{"formula": "a Si dangling bond (backed by two Si and one O) near the interface of HfO2 on Si(001)", "case": "0.4 Å into the Si from interface 1, the upper (001) face of Si against HfO2, total charge 0, reaction: Si• + HCl → Si-Cl + H", "xc": "DFT-HSE06", "remark": "one path at one site in one model; the released atom ends up bonded, not free; an end point may not be fully relaxed; the path dips below its end; the products have a lower arrangement; not checked against measurements", "energy of the final state relative to the neutral dangling bond alone and HCl in the gas [eV]": 0.40}
{"formula": "threefold-coordinated Ge atom bonded to two Ge and one O, close to the SiO₂/Ge(001) interface", "case": "0.6 Å into the Ge from interface 1, total charge 0, reaction: Ge• + HCl → Ge-Cl + H", "xc": "r2SCAN+rVV10", "remark": "one path at one site in one model; the released atom ends up bonded, not free; an end point may not be fully relaxed; may include a change elsewhere in the stack; not checked against measurements", "energy of the final state relative to the neutral dangling bond alone and HCl in the gas [eV]": 0.75}